Simulation summary

PBEsol on r²SCAN geometries predicts that amorphous Ru70Ta30 with one Ru atom replaced by Sn (arithmetic mean over sites) (remark: not checked against measurements; a learned potential made the glass; sites were chosen for an easy hop of the host's atom) has a binding energy to a neighboring Ru vacancy (positive = attractive) of 0.73 eV.

PBEsol on r²SCAN geometries predicts that amorphous Ru70Ta30 with one Ru atom replaced by P (arithmetic mean over sites) (remark: not checked against measurements; a learned potential made the glass; sites were chosen for an easy hop of the host's atom) has a binding energy to a neighboring Ru vacancy (positive = attractive) of 0.22 eV and a migration barrier into a neighboring Ru vacancy of 0.36 eV.

r²SCAN gives amorphous Ru72B28 with one Ru atom replaced by Mg (arithmetic mean over sites) (remark: not checked against measurements; a learned potential made the glass; some hops differ from the host atom's; only 1 site gave a value; sites were chosen for an easy hop of the host's atom) a binding energy to a neighboring Ru vacancy (positive = attractive) of 0.20 eV.

PBEsol on r²SCAN geometries gives amorphous Ru50Zr50 with one Ru atom replaced by Re (arithmetic mean over sites) (remark: not checked against measurements; a learned potential made the glass; sites were chosen for an easy hop of the host's atom) a binding energy to a neighboring Ru vacancy (positive = attractive) of 0.01 eV and a migration barrier into a neighboring Ru vacancy of 1.27 eV.

PBEsol on r²SCAN geometries gives amorphous Ru37Ta37N26 with one Ru atom replaced by Pd (arithmetic mean over sites) (remark: not checked against measurements; a learned potential made the glass; only 2 sites gave a value; sites were chosen for an easy hop of the host's atom) a binding energy to a neighboring Ru vacancy (positive = attractive) of 0.04 eV.